Calculations on vacancy-ordered double perovskite Cs2SnCl6 (at 3 GPa) with PET-OMAD-S (machine-learned potential) yield a mean lattice thermal conductivity at 300 K of 1.023 W/(m K) and a mean lattice thermal conductivity at 300 K with a single isotope of each element of 1.029 W/(m K).